First-principles data

We ran r2SCAN+rVV10 on a two-dimensional (2D) nanosheet of rhombohedral Sb2SSeTe (space group R3m) (3-layer stack) (remark: doubtful) and found that its ionization energy is 4.90 eV.
We ran GGA-PBEsol on the (11-20) surface plane of wurtzite indium nitride (space group P63mc) (5.3 Å thin film) and found that its ionization energy is 5.29 eV.